Relaxed structures from a DFT study of Ti substituting for Ni at the coincidence interface of NiAl(110) with Ru(0001)

They can include metastable forms and reference structures, such as a clean host or a free molecule. Learned potentials proposed many of the starting structures, and made any amorphous part.

A periodic cell (Al56Ni55Ru60Ti), relaxed in r2SCAN with the first 31 atoms held:
172
Lattice="0 8.0993 0 -11.4542 -4.0497 0 -1.27 0 22.9982" pbc="T T T"
Ru -9.828 -2.694 18.972
Ru -12.131 -1.323 18.952
Ru -7.493 -1.332 18.971
Ru -9.79 0.001 18.965
Ru -5.289 0.001 19.039
Ru -12.131 1.324 18.952
Ru -7.493 1.334 18.971
Ru -2.93 1.272 18.964
Ru -9.828 2.695 18.972
Ru -5.188 2.766 18.962
Ru -12.036 4.05 19.011
Ru -7.566 4.05 18.987
Ru -5.188 5.334 18.962
Ru -2.93 6.829 18.964
Ru -2.924 4.05 19.089
Al -11.429 -2.161 21.174
Al -8.602 -2.043 21.175
Ni -7.287 0.001 21.225
Ni -4.118 0.001 21.246
Ni -1.669 0.001 21.24
Al -5.777 1.871 21.181
Al -8.602 2.044 21.175
Al -11.429 2.162 21.174
Al -2.874 2.252 21.186
Ni -9.928 4.05 21.223
Ni -4.55 4.05 21.21
Ni -1.196 4.05 21.193
Al -2.874 5.849 21.186
Al -5.777 6.229 21.181
Ni -10.062 0.001 21.402
Ni -7.091 4.05 21.38
Ni -8.744 -2.045 0.23
Ni -5.862 -2.005 0.233
Al -4.417 0.001 0.213
Ni -8.742 2.05 0.231
Ni -5.862 2.009 0.234
Ni -3.003 2.038 0.204
Ni -0.149 2.038 0.201
Al -10.196 4.051 0.198
Al -1.573 4.051 0.212
Ni -3.001 6.067 0.205
Ni -0.151 6.066 0.201
Al -10.181 0.004 0.298
Al -7.301 0.002 0.274
Al -1.582 0.003 0.3
Al -7.294 4.053 0.257
Al -4.424 4.053 0.306
Ni -8.72 4.054 2.242
Ni -11.571 -4.046 2.269
Al -10.148 -2.026 2.259
Al -7.274 -2.022 2.261
Ni -8.711 0.004 2.278
Ni -5.827 0.003 2.257
Ni -2.986 0.003 2.282
Al -10.148 2.032 2.259
Al -7.274 2.028 2.261
Al -4.404 2.024 2.262
Al -1.551 2.028 2.257
Ni -5.842 4.054 2.276
Ni -2.965 4.053 2.268
Ni -0.133 4.054 2.271
Al -4.403 6.082 2.262
Al -1.551 6.078 2.258
Ni -11.555 -2.026 4.287
Ni -8.677 -2.016 4.277
Al -10.121 0.002 4.282
Al -7.232 0.003 4.284
Al -4.388 0.003 4.301
Al -1.529 0.003 4.297
Ni -11.555 2.031 4.287
Ni -8.677 2.022 4.277
Ni -5.812 2.034 4.285
Ni -2.956 2.027 4.294
Al -10.11 4.053 4.281
Al -7.26 4.052 4.276
Al -4.38 4.053 4.283
Al -1.524 4.053 4.286
Ni -5.812 6.072 4.285
Ni -2.956 6.078 4.295
Al -10.08 -2.025 6.29
Al -7.214 -2.022 6.311
Ni -11.536 0.002 6.3
Ni -8.644 0.002 6.28
Ni -5.781 0.002 6.338
Ni -2.939 0.002 6.343
Al -10.08 2.03 6.29
Al -7.215 2.026 6.31
Al -4.358 2.021 6.33
Al -1.509 2.026 6.329
Ni -11.514 4.052 6.299
Ni -8.651 4.052 6.312
Ni -5.799 4.051 6.276
Ni -2.921 4.052 6.289
Al -4.358 6.083 6.331
Al -1.509 6.078 6.33
Al -4.35 4.051 8.234
Ni -11.458 -2.022 8.315
Ni -8.626 -2.043 8.335
Al -10.073 0.002 8.258
Al -7.235 0.002 8.307
Al -1.46 0.002 8.29
Ni -11.455 2.027 8.316
Ni -8.626 2.047 8.334
Al -10.058 4.053 8.335
Al -7.196 4.052 8.317
Al -1.458 4.053 8.339
Al -4.323 0.004 8.383
Ni -5.768 2 8.385
Ni -5.765 6.104 8.386
Ni -2.92 2.05 8.455
Ni -2.921 6.054 8.455
Ni -8.731 0.003 10.201
Ni -5.674 4.052 10.191
Ni -11.314 0.004 10.343
Al -1.29 2.111 10.347
Ni -11.53 4.055 10.292
Al -1.291 5.999 10.346
Al -9.977 -2.13 10.392
Al -7.205 -2.047 10.428
Ni -6.033 0.003 10.371
Ni -2.57 0.006 10.395
Al -9.976 2.138 10.392
Al -7.206 2.052 10.428
Ni -8.563 4.053 10.358
Al -4.405 1.716 10.467
Al -4.402 6.394 10.469
Ti -3.096 4.055 10.681
Ru -1.4 4.053 12.49
Ru -10.624 -1.288 12.628
Ru -5.998 -1.339 12.643
Ru -8.253 0.005 12.602
Ru -3.757 0.005 12.617
Ru -10.622 1.297 12.627
Ru -6 1.346 12.643
Ru -1.442 1.276 12.645
Ru -8.314 2.724 12.633
Ru -10.521 4.054 12.57
Ru -6.02 4.055 12.627
Ru -8.314 5.384 12.633
Ru -1.442 6.831 12.644
Ru -3.728 2.673 12.665
Ru -3.73 5.433 12.669
Ru -9.834 -2.687 14.738
Ru -12.13 -1.353 14.731
Ru -7.54 -1.343 14.741
Ru -9.813 0.004 14.713
Ru -12.13 1.358 14.729
Ru -7.539 1.35 14.742
Ru -9.835 2.692 14.737
Ru -5.252 2.718 14.75
Ru -12.091 4.052 14.747
Ru -7.547 4.055 14.731
Ru -5.26 0.004 14.772
Ru -2.951 1.345 14.754
Ru -2.949 4.051 14.763
Ru -5.254 5.389 14.753
Ru -2.95 6.761 14.752
Ru -3.726 0.002 16.846
Ru -10.556 4.05 16.842
Ru -1.412 4.053 16.818
Ru -5.985 -1.353 16.868
Ru -10.573 -1.337 16.874
Ru -8.276 0 16.877
Ru -10.574 1.339 16.875
Ru -1.4 1.345 16.887
Ru -5.984 1.357 16.869
Ru -8.285 2.702 16.864
Ru -3.684 2.701 16.884
Ru -6.012 4.05 16.89
Ru -8.285 5.4 16.866
Ru -3.685 5.4 16.883
Ru -1.4 6.757 16.886

A periodic cell (Al56Ni55Ru60Ti), relaxed in r2SCAN with the first 31 atoms held:
172
Lattice="0 8.0993 0 -11.4542 -4.0497 0 -1.27 0 22.9982" pbc="T T T"
Ru -9.828 -2.694 18.972
Ru -12.131 -1.323 18.952
Ru -7.493 -1.332 18.971
Ru -9.79 0.001 18.965
Ru -5.289 0.001 19.039
Ru -12.131 1.324 18.952
Ru -7.493 1.334 18.971
Ru -2.93 1.272 18.964
Ru -9.828 2.695 18.972
Ru -5.188 2.766 18.962
Ru -12.036 4.05 19.011
Ru -7.566 4.05 18.987
Ru -5.188 5.334 18.962
Ru -2.93 6.829 18.964
Ru -2.924 4.05 19.089
Al -11.429 -2.161 21.174
Al -8.602 -2.043 21.175
Ni -7.287 0.001 21.225
Ni -4.118 0.001 21.246
Ni -1.669 0.001 21.24
Al -5.777 1.871 21.181
Al -8.602 2.044 21.175
Al -11.429 2.162 21.174
Al -2.874 2.252 21.186
Ni -9.928 4.05 21.223
Ni -4.55 4.05 21.21
Ni -1.196 4.05 21.193
Al -2.874 5.849 21.186
Al -5.777 6.229 21.181
Ni -10.062 0.001 21.402
Ni -7.091 4.05 21.38
Ni -8.771 -2.049 0.227
Ni -5.889 -2.009 0.23
Al -4.445 -0.002 0.211
Ni -8.773 2.046 0.233
Ni -5.892 2.004 0.231
Ni -3.029 2.032 0.199
Ni -0.177 2.034 0.196
Al -10.224 4.047 0.196
Al -1.601 4.048 0.214
Ni -3.027 6.063 0.206
Ni -0.177 6.062 0.203
Al -10.21 0 0.298
Al -7.33 -0.003 0.273
Al -1.607 -0.004 0.298
Al -7.321 4.048 0.255
Al -4.449 4.047 0.307
Ni -5.883 -0.006 2.247
Ni -8.777 4.043 2.239
Al -10.198 -2.035 2.254
Al -7.326 -2.032 2.258
Ni -8.767 -0.007 2.279
Ni -3.037 -0.005 2.27
Ni -0.166 -0.002 2.264
Al -10.206 2.022 2.268
Al -7.331 2.019 2.26
Al -4.461 2.016 2.256
Al -1.605 2.02 2.252
Ni -5.897 4.043 2.273
Ni -3.014 4.044 2.276
Ni -0.185 4.039 2.274
Al -4.457 6.071 2.259
Al -1.597 6.068 2.266
Ni -11.626 -2.038 4.267
Ni -8.749 -2.03 4.279
Al -10.2 -0.006 4.29
Al -7.31 -0.011 4.278
Al -4.477 -0.012 4.282
Al -1.6 -0.018 4.287
Ni -11.626 2.014 4.334
Ni -8.753 2.009 4.285
Ni -5.899 2.021 4.284
Ni -3.045 2.011 4.284
Al -10.191 4.035 4.281
Al -7.336 4.04 4.272
Al -4.46 4.038 4.28
Al -1.601 4.041 4.295
Ni -5.89 6.057 4.285
Ni -3.041 6.063 4.293
Al -10.151 -2.034 6.265
Al -7.32 -2.032 6.317
Ni -8.724 0.003 6.276
Ni -5.891 -0.014 6.336
Ni -3.072 -0.036 6.282
Al -10.185 2.021 6.316
Al -7.315 2.012 6.312
Al -4.469 2.003 6.323
Al -1.643 2 6.269
Ni -8.748 4.031 6.295
Ni -5.895 4.034 6.276
Ni -3.041 4.035 6.306
Ni -11.609 4.063 6.344
Al -1.609 6.047 6.322
Al -4.475 6.059 6.321
Ni -11.642 -0.047 6.352
Al -1.673 -0.132 8.255
Al -10.128 0.097 8.254
Al -4.485 4.022 8.292
Al -7.31 4.051 8.286
Ni -8.796 -2.048 8.377
Al -7.334 -0.021 8.356
Al -4.448 0.002 8.391
Ni -11.624 2.009 8.394
Ni -8.701 2.035 8.374
Ni -5.883 1.986 8.363
Ni -2.991 2.024 8.391
Al -10.109 3.959 8.374
Al -1.679 4.114 8.396
Ni -3.097 6.034 8.396
Ni -5.905 6.093 8.366
Ti -11.623 -2.047 8.501
Ni -5.905 4.034 10.188
Ni -11.798 -3.971 10.304
Ni -11.397 -0.065 10.34
Ni -8.898 -0.049 10.262
Ni -2.796 0.064 10.333
Al -7.276 -1.983 10.43
Ni -5.949 -0.005 10.375
Al -7.316 1.915 10.444
Al -4.524 1.93 10.429
Al -10.154 2.189 10.416
Ni -8.516 3.986 10.393
Ni -3.343 4.12 10.422
Al -1.617 5.875 10.422
Al -4.49 6.227 10.45
Al -9.998 -2.284 10.561
Al -1.777 2.349 10.557
Ru -10.503 4.038 12.538
Ru -1.405 4.077 12.536
Ru -5.949 -1.343 12.637
Ru -8.186 0.01 12.604
Ru -3.724 0.003 12.611
Ru -10.568 1.284 12.639
Ru -5.946 1.356 12.635
Ru -8.273 2.73 12.649
Ru -3.635 2.721 12.64
Ru -5.955 4.062 12.637
Ru -8.27 5.372 12.637
Ru -1.369 6.826 12.641
Ru -10.584 -1.256 12.664
Ru -1.361 1.282 12.674
Ru -3.645 5.401 12.663
Ru -9.802 -2.691 14.738
Ru -12.096 -1.345 14.733
Ru -7.504 -1.348 14.742
Ru -9.765 0.006 14.725
Ru -2.922 1.345 14.725
Ru -12.092 1.359 14.727
Ru -7.499 1.355 14.749
Ru -9.802 2.698 14.74
Ru -5.205 2.715 14.735
Ru -7.502 4.051 14.728
Ru -5.208 5.396 14.741
Ru -2.922 6.764 14.728
Ru -5.231 0.007 14.759
Ru -12.061 4.05 14.789
Ru -2.925 4.056 14.777
Ru -3.707 0.003 16.84
Ru -10.534 4.052 16.847
Ru -1.394 4.054 16.82
Ru -5.965 -1.354 16.865
Ru -10.557 -1.337 16.876
Ru -8.255 0.001 16.88
Ru -10.557 1.34 16.876
Ru -1.386 1.344 16.887
Ru -5.962 1.359 16.866
Ru -8.267 2.703 16.867
Ru -3.669 2.699 16.88
Ru -5.992 4.05 16.886
Ru -8.266 5.399 16.868
Ru -3.668 5.405 16.881
Ru -1.386 6.757 16.885

A slab (Al56Ni55Ru60Ti), relaxed in r2SCAN with the first 31 atoms held:
172
Lattice="0 8.0993 0 -11.4542 -4.0497 0 0 0 33.82" pbc="T T F"
Ru -9.828 -2.691 12.832
Ru -7.493 -1.33 12.831
Ru -9.79 0.003 12.825
Ru -7.493 1.337 12.831
Ru -2.93 1.274 12.824
Ru -9.828 2.698 12.832
Ru -0.677 2.729 12.812
Ru -5.188 2.769 12.822
Ru -7.566 4.053 12.847
Ru -5.188 5.337 12.822
Ru -0.677 5.376 12.812
Ru -2.93 6.832 12.824
Ru -5.289 0.003 12.898
Ru -0.582 0.003 12.871
Ru -2.924 4.053 12.949
Al -11.429 -2.158 15.034
Al -8.602 -2.04 15.035
Al -5.777 -1.868 15.041
Al -5.777 1.874 15.041
Al -8.602 2.047 15.035
Al -11.429 2.165 15.034
Al -2.874 2.255 15.046
Al -2.874 5.851 15.046
Ni -7.287 0.003 15.085
Ni -4.118 0.003 15.106
Ni -1.669 0.003 15.1
Ni -9.928 4.053 15.083
Ni -4.55 4.053 15.07
Ni -1.196 4.053 15.053
Ni -7.091 4.053 15.24
Ni -10.062 0.003 15.262
Ru -8.252 -2.699 6.513
Ru -5.961 -1.35 6.514
Ru -10.545 -1.343 6.512
Ru -8.248 0.006 6.511
Ru -3.679 0.006 6.516
Ru -10.545 1.35 6.513
Ru -5.961 1.357 6.514
Ru -1.383 1.356 6.516
Ru -8.253 2.706 6.512
Ru -3.672 2.697 6.515
Ru -10.538 4.055 6.505
Ru -5.963 4.056 6.519
Ru -1.384 4.056 6.509
Ru -3.673 5.409 6.515
Ru -1.383 6.751 6.516
Ru -9.795 -2.693 8.586
Ru -7.506 -1.347 8.592
Ru -9.793 0.003 8.575
Ru -5.219 0.003 8.579
Ru -0.631 0.003 8.587
Ru -7.506 1.354 8.593
Ru -2.922 1.353 8.586
Ru -9.795 2.699 8.586
Ru -5.214 2.706 8.591
Ru -0.631 2.7 8.581
Ru -7.505 4.052 8.574
Ru -2.928 4.053 8.588
Ru -5.214 5.4 8.594
Ru -0.631 5.406 8.581
Ru -2.923 6.752 8.584
Ru -8.268 -2.701 10.733
Ru -10.56 -1.337 10.742
Ru -5.968 -1.349 10.73
Ru -8.264 0.003 10.732
Ru -3.708 0.003 10.7
Ru -10.56 1.343 10.741
Ru -1.39 1.345 10.745
Ru -5.967 1.355 10.729
Ru -8.268 2.707 10.734
Ru -3.672 2.702 10.743
Ru -10.546 4.053 10.7
Ru -5.995 4.053 10.741
Ru -1.402 4.053 10.681
Ru -3.672 5.404 10.742
Ru -1.39 6.76 10.746
Ni -10.04 -2.044 17.094
Ni -7.16 -2.002 17.095
Al -8.6 0.003 17.134
Al -5.717 0.003 17.072
Al -0.037 0.003 17.058
Ni -7.16 2.009 17.095
Ni -4.302 2.037 17.066
Ni -1.449 2.038 17.065
Ni -10.04 2.051 17.093
Al -8.59 4.053 17.119
Al -2.875 4.053 17.076
Ni -4.301 6.069 17.066
Ni -1.45 6.068 17.065
Al -2.88 0.004 17.159
Al -5.723 4.053 17.171
Al -0.025 4.053 17.158
Al -8.598 -2.022 19.13
Al -5.734 -2.019 19.13
Ni -10.031 0.004 19.138
Ni -7.156 0.003 19.115
Ni -4.318 0.004 19.131
Ni -1.436 0.004 19.126
Al -8.598 2.029 19.13
Al -5.734 2.026 19.13
Al -2.878 2.03 19.122
Al -0.014 2.024 19.123
Ni -10.038 4.053 19.107
Ni -7.169 4.053 19.147
Ni -4.296 4.053 19.142
Ni -1.458 4.054 19.136
Al -2.878 6.077 19.123
Al -0.014 6.082 19.123
Al -11.452 -4.046 21.148
Al -2.875 0.003 21.145
Ni -1.442 2.027 21.148
Al -0.012 4.053 21.15
Ni -1.442 6.08 21.147
Ni -10.023 -2.016 21.155
Ni -7.17 -2.026 21.163
Al -8.588 0.004 21.157
Al -5.748 0.003 21.16
Ni -10.023 2.023 21.155
Ni -7.17 2.033 21.164
Ni -4.316 2.025 21.161
Al -8.607 4.053 21.16
Al -5.736 4.053 21.167
Al -2.883 4.053 21.16
Ni -4.315 6.08 21.162
Al -8.594 -2.022 23.195
Al -5.747 -2.022 23.197
Ni -10.025 0.003 23.171
Ni -7.17 0.003 23.223
Ni -4.314 0.004 23.168
Ni -1.429 0.003 23.168
Al -8.594 2.028 23.195
Al -5.747 2.029 23.197
Al -2.874 2.029 23.16
Al -0.009 2.026 23.158
Ni -10.02 4.053 23.211
Ni -7.172 4.053 23.195
Ni -4.317 4.053 23.216
Ni -1.453 4.053 23.174
Al -2.874 6.077 23.161
Al -0.009 6.08 23.158
Ni -10.061 -2.02 25.172
Al -8.62 0.004 25.221
Al -5.719 0.003 25.222
Al -2.848 0.003 25.151
Al -0.002 0.004 25.219
Ni -10.061 2.027 25.174
Ni -4.277 2.028 25.172
Ni -1.442 2.029 25.171
Al -8.589 4.053 25.247
Al -5.751 4.053 25.248
Al -2.882 4.053 25.223
Al -0.035 4.053 25.155
Ni -4.278 6.079 25.175
Ni -1.442 6.078 25.17
Ni -7.17 -2.027 25.253
Ni -7.17 2.034 25.253
Ni -10.183 0.004 27.083
Ni -7.171 0.004 27.14
Ni -4.154 0.003 27.081
Ni -1.45 0.003 27.11
Ni -1.433 4.053 27.113
Ni -9.993 4.054 27.176
Ni -4.347 4.053 27.179
Al -8.713 -1.898 27.307
Al -5.627 -1.897 27.31
Al -8.713 1.906 27.311
Al -5.626 1.904 27.307
Al -0.038 2.002 27.313
Al -2.846 2.055 27.313
Al -2.845 6.051 27.313
Al -0.039 6.105 27.313
Ti -7.168 4.053 27.634

A slab (Al56Ni55Ru60Ti), relaxed in r2SCAN with the first 31 atoms held:
172
Lattice="0 8.0993 0 -11.4542 -4.0497 0 0 0 33.82" pbc="T T F"
Ru -9.828 -2.691 12.832
Ru -7.493 -1.33 12.831
Ru -9.79 0.003 12.825
Ru -7.493 1.337 12.831
Ru -2.93 1.274 12.824
Ru -9.828 2.698 12.832
Ru -0.677 2.729 12.812
Ru -5.188 2.769 12.822
Ru -7.566 4.053 12.847
Ru -5.188 5.337 12.822
Ru -0.677 5.376 12.812
Ru -2.93 6.832 12.824
Ru -5.289 0.003 12.898
Ru -0.582 0.003 12.871
Ru -2.924 4.053 12.949
Al -11.429 -2.158 15.034
Al -8.602 -2.04 15.035
Al -5.777 -1.868 15.041
Al -5.777 1.874 15.041
Al -8.602 2.047 15.035
Al -11.429 2.165 15.034
Al -2.874 2.255 15.046
Al -2.874 5.851 15.046
Ni -7.287 0.003 15.085
Ni -4.118 0.003 15.106
Ni -1.669 0.003 15.1
Ni -9.928 4.053 15.083
Ni -4.55 4.053 15.07
Ni -1.196 4.053 15.053
Ni -7.091 4.053 15.24
Ni -10.062 0.003 15.262
Ti -2.903 4.057 4.73
Ru -3.711 2.64 6.448
Ru -1.302 4.055 6.447
Ru -3.711 5.465 6.447
Ru -8.244 -2.7 6.508
Ru -10.539 -1.346 6.51
Ru -5.961 -1.345 6.516
Ru -8.26 0.006 6.509
Ru -3.683 0.005 6.517
Ru -1.383 1.347 6.503
Ru -10.537 1.352 6.509
Ru -5.962 1.35 6.516
Ru -8.244 2.706 6.508
Ru -10.537 4.055 6.505
Ru -5.972 4.054 6.506
Ru -1.382 6.76 6.502
Ru -9.79 -2.695 8.583
Ru -7.51 -1.345 8.591
Ru -9.794 0.003 8.577
Ru -5.218 0.003 8.586
Ru -0.627 0.003 8.58
Ru -7.51 1.352 8.591
Ru -2.913 1.357 8.599
Ru -9.791 2.702 8.582
Ru -5.218 2.716 8.606
Ru -0.637 2.688 8.594
Ru -7.511 4.053 8.57
Ru -2.928 4.052 8.598
Ru -5.219 5.39 8.607
Ru -0.638 5.42 8.593
Ru -2.912 6.749 8.598
Ru -8.268 -2.7 10.733
Ru -10.558 -1.339 10.739
Ru -5.969 -1.347 10.727
Ru -8.263 0.003 10.73
Ru -3.71 0.003 10.695
Ru -10.559 1.344 10.74
Ru -5.968 1.353 10.727
Ru -8.268 2.706 10.735
Ru -3.675 2.701 10.737
Ru -10.545 4.053 10.7
Ru -1.396 4.053 10.677
Ru -3.675 5.405 10.735
Ru -1.39 1.346 10.753
Ru -5.995 4.053 10.751
Ru -1.391 6.758 10.754
Ni -10.039 -2.046 17.093
Ni -7.16 -2.001 17.093
Al -8.6 0.003 17.134
Al -5.717 0.003 17.071
Al -0.036 0.003 17.059
Ni -7.161 2.007 17.093
Ni -4.303 2.038 17.064
Ni -1.449 2.039 17.065
Ni -10.038 2.052 17.092
Al -8.588 4.053 17.122
Al -2.877 4.053 17.078
Ni -4.303 6.068 17.064
Ni -1.45 6.068 17.065
Al -2.879 0.003 17.158
Al -5.725 4.053 17.174
Al -0.026 4.053 17.157
Al -8.598 -2.023 19.13
Al -5.734 -2.02 19.129
Ni -10.033 0.003 19.136
Ni -7.156 0.003 19.109
Ni -4.317 0.004 19.129
Ni -1.436 0.004 19.125
Al -8.598 2.03 19.13
Al -5.734 2.027 19.129
Al -2.877 2.03 19.122
Al -0.016 2.024 19.122
Ni -10.038 4.053 19.11
Ni -4.297 4.053 19.146
Ni -1.459 4.054 19.134
Al -2.877 6.077 19.121
Al -0.015 6.082 19.122
Ni -7.169 4.053 19.16
Al -8.597 0.003 21.148
Al -2.877 0.003 21.144
Al -0.011 4.053 21.148
Ni -1.442 6.079 21.15
Ni -10.029 -2.021 21.151
Ni -7.17 -2.019 21.164
Al -5.739 0.003 21.151
Al -0.002 0.003 21.154
Ni -10.029 2.028 21.151
Ni -7.17 2.026 21.165
Ni -4.31 2.03 21.157
Ni -1.443 2.026 21.151
Al -8.6 4.053 21.171
Al -5.744 4.053 21.178
Al -2.879 4.053 21.166
Ni -4.309 6.075 21.157
Al -8.602 -2.023 23.179
Al -5.739 -2.023 23.181
Ni -10.031 0.003 23.179
Ni -7.17 0.003 23.184
Ni -4.308 0.003 23.176
Ni -1.449 0.003 23.175
Al -8.602 2.029 23.179
Al -5.739 2.029 23.182
Al -2.874 2.031 23.165
Al -0.009 2.024 23.162
Ni -10.013 4.053 23.211
Ni -4.325 4.053 23.215
Ni -1.433 4.053 23.182
Al -2.874 6.075 23.165
Al -0.009 6.081 23.162
Ni -7.172 4.053 23.258
Ni -10.043 -2.039 25.172
Ni -7.17 -2.001 25.185
Al -8.614 0.003 25.206
Al -5.725 0.002 25.206
Al -2.881 0.003 25.188
Al -0.03 0.003 25.181
Ni -10.043 2.045 25.172
Ni -7.17 2.007 25.186
Ni -4.296 2.046 25.173
Ni -1.442 2.028 25.179
Al -2.854 4.053 25.185
Al -0.003 4.053 25.191
Ni -4.296 6.059 25.174
Ni -1.442 6.077 25.177
Al -8.567 4.053 25.315
Al -5.774 4.053 25.317
Ni -10.081 0.003 27.115
Ni -7.171 0.003 27.135
Ni -4.256 0.003 27.113
Ni -1.455 0.003 27.108
Ni -10.133 4.053 27.105
Ni -4.207 4.052 27.107
Ni -1.428 4.053 27.111
Al -8.643 -2.008 27.249
Al -5.696 -2.007 27.25
Al -8.644 2.015 27.25
Al -5.696 2.013 27.249
Al -2.858 2.027 27.318
Al -0.026 2.028 27.319
Al -2.858 6.078 27.319
Al -0.026 6.078 27.32

A slab (Al56Ni55Ru60Ti), relaxed in r2SCAN with the first 31 atoms held:
172
Lattice="0 8.0993 0 -11.4542 -4.0497 0 0 0 33.82" pbc="T T F"
Ru -9.828 -2.691 12.832
Ru -7.493 -1.33 12.831
Ru -9.79 0.003 12.825
Ru -7.493 1.337 12.831
Ru -2.93 1.274 12.824
Ru -9.828 2.698 12.832
Ru -0.677 2.729 12.812
Ru -5.188 2.769 12.822
Ru -7.566 4.053 12.847
Ru -5.188 5.337 12.822
Ru -0.677 5.376 12.812
Ru -2.93 6.832 12.824
Ru -5.289 0.003 12.898
Ru -0.582 0.003 12.871
Ru -2.924 4.053 12.949
Al -11.429 -2.158 15.034
Al -8.602 -2.04 15.035
Al -5.777 -1.868 15.041
Al -5.777 1.874 15.041
Al -8.602 2.047 15.035
Al -11.429 2.165 15.034
Al -2.874 2.255 15.046
Al -2.874 5.851 15.046
Ni -7.287 0.003 15.085
Ni -4.118 0.003 15.106
Ni -1.669 0.003 15.1
Ni -9.928 4.053 15.083
Ni -4.55 4.053 15.07
Ni -1.196 4.053 15.053
Ni -7.091 4.053 15.24
Ni -10.062 0.003 15.262
Ru -8.252 -2.699 6.513
Ru -5.961 -1.35 6.513
Ru -10.545 -1.343 6.512
Ru -8.248 0.007 6.511
Ru -3.679 0.006 6.515
Ru -10.544 1.35 6.512
Ru -5.961 1.357 6.514
Ru -1.383 1.356 6.516
Ru -8.253 2.706 6.512
Ru -3.672 2.698 6.515
Ru -10.538 4.055 6.505
Ru -5.963 4.056 6.519
Ru -1.384 4.055 6.509
Ru -3.673 5.41 6.515
Ru -1.382 6.751 6.515
Ru -9.795 -2.693 8.586
Ru -7.506 -1.347 8.592
Ru -9.793 0.003 8.574
Ru -5.219 0.003 8.579
Ru -0.631 0.003 8.587
Ru -7.506 1.354 8.593
Ru -2.922 1.354 8.586
Ru -9.795 2.699 8.586
Ru -5.214 2.706 8.591
Ru -0.631 2.7 8.581
Ru -7.505 4.053 8.574
Ru -2.928 4.053 8.588
Ru -5.214 5.4 8.594
Ru -0.631 5.406 8.581
Ru -2.923 6.752 8.584
Ru -8.268 -2.701 10.733
Ru -10.56 -1.337 10.742
Ru -5.967 -1.349 10.73
Ru -8.264 0.003 10.732
Ru -3.708 0.003 10.7
Ru -10.56 1.342 10.741
Ru -1.39 1.346 10.745
Ru -5.967 1.355 10.729
Ru -8.268 2.707 10.734
Ru -3.672 2.702 10.743
Ru -10.546 4.053 10.699
Ru -5.995 4.053 10.741
Ru -1.402 4.053 10.681
Ru -3.672 5.404 10.742
Ru -1.39 6.76 10.745
Ni -10.041 -2.046 17.095
Ni -7.164 -2.002 17.096
Al -8.603 0.002 17.137
Al -5.718 0.003 17.073
Al -0.036 0.003 17.059
Ni -7.163 2.008 17.094
Ni -4.3 2.037 17.065
Ni -1.445 2.038 17.064
Ni -10.04 2.051 17.091
Al -8.592 4.054 17.12
Al -2.871 4.053 17.075
Ni -4.3 6.068 17.066
Ni -1.446 6.068 17.062
Al -2.877 0.003 17.158
Al -5.724 4.052 17.171
Al -0.023 4.052 17.159
Al -8.608 -2.022 19.137
Al -5.731 -2.019 19.125
Ni -10.038 0.008 19.146
Ni -7.163 0.003 19.117
Ni -4.312 0.004 19.129
Ni -1.431 0.004 19.128
Al -8.602 2.028 19.131
Al -5.732 2.026 19.125
Al -2.873 2.029 19.119
Al -0.012 2.025 19.132
Ni -10.044 4.048 19.107
Ni -7.176 4.053 19.145
Ni -4.288 4.053 19.133
Ni -1.45 4.053 19.137
Al -2.872 6.077 19.12
Al -0.018 6.082 19.125
Al -5.734 0.004 21.147
Al -2.878 0.003 21.144
Ni -10.035 2.026 21.149
Al -5.729 4.052 21.149
Ni -10.034 -2.018 21.192
Ni -7.162 -2.024 21.152
Al -8.599 0.002 21.159
Al -0.005 0.006 21.158
Ni -7.166 2.031 21.161
Ni -4.303 2.028 21.154
Ni -1.45 2.027 21.154
Al -8.611 4.055 21.158
Al -2.877 4.055 21.154
Al -0.012 4.052 21.163
Ni -4.304 6.079 21.155
Ni -1.446 6.08 21.161
Al -8.587 -2.02 23.173
Al -5.721 -2.021 23.175
Ni -10.033 0.021 23.232
Ni -7.144 -0.002 23.168
Ni -4.306 0.004 23.183
Ni -1.466 0.01 23.166
Al -8.589 2.028 23.174
Al -5.737 2.029 23.185
Al -2.89 2.028 23.177
Al -0.025 2.028 23.175
Ni -10.032 4.037 23.229
Ni -1.468 4.048 23.172
Ni -7.145 4.059 23.168
Ni -4.305 4.054 23.187
Al -2.874 6.079 23.187
Al -0.023 6.079 23.175
Ni -10.033 -2.02 25.196
Ni -7.088 -2.021 25.211
Al -8.519 -0.103 25.189
Al -5.723 0.016 25.218
Al -2.888 -0.008 25.216
Al -0.092 0.11 25.19
Ni -7.209 2.03 25.214
Ni -4.326 2.03 25.214
Ni -1.523 2.028 25.213
Al -0.093 3.946 25.19
Al -5.724 4.042 25.218
Al -2.888 4.065 25.221
Al -8.519 4.161 25.188
Ni -4.286 6.078 25.215
Ni -1.403 6.078 25.215
Ti -10.032 2.028 25.521
Ni -7.164 0.006 27.147
Ni -4.304 0.004 27.145
Ni -1.452 0.003 27.147
Ni -10.034 0.091 27.111
Ni -10.031 3.969 27.109
Ni -7.164 4.054 27.148
Ni -4.309 4.054 27.146
Ni -1.445 4.054 27.149
Al -8.59 -2.02 27.316
Al -5.745 -2.02 27.335
Al -5.714 2.029 27.333
Al -2.868 2.031 27.335
Al -0.021 2.028 27.317
Al -2.898 6.077 27.334
Al -8.418 2.03 27.657
Al -0.193 6.08 27.655
